Computed values

Within TASK, V_O + H near the interface of a-Al2O3 on a-SiO2 (distance from interface 1 into the amorphous Al2O3: 0.6 Å) (remark: one site in one model; one charge is only metastable; the passivant doesn't stay bonded at the defect; includes a wider rearrangement of the stack; its depth differs with its charge; the same calculation in HSE06 missed its lab check) is found to have an ε(+2/+1) − E_VBM, a-Al2O3 of -2.25 eV.